Simulation summary

cubic BN, Mg_B-C_N, charge +1, spin 1/2, about C1 symmetry, nucleus: B with 4 N at 1.52 to 1.58 Å, 1.52 Å from the atom with the most spin by PBEsol on HSE06 geometries (remark: probably depends on the cell's size) -> isotropic hyperfine parameter a for ¹¹B -7.45 MHz, dipolar hyperfine coupling T of ¹¹B (A∥ = a_iso + 2T) 0.69 MHz, CQ(¹¹B) 0.34 MHz, ∫(ρ↑ − ρ↓) dV over the atom's Voronoi cell 0.000 electrons